Calculated properties

crystal	space group	functional	result
BaCaSbBr	R-3m	GGA-PBEsol	wavenumber of the lowest-lying optical phonon at the Brillouin zone centre (negative if imaginary) 42.62 cm-1; average ε_∞ 5.895; zero-frequency electronic refractive index (directional average) 2.428; linear birefringence (e-ray index minus o-ray index) -0.135
C6Br4S4	P2_1/c	rVV10	wavenumber of the lowest-lying optical phonon at the Brillouin zone centre (negative if imaginary) 13.39 cm-1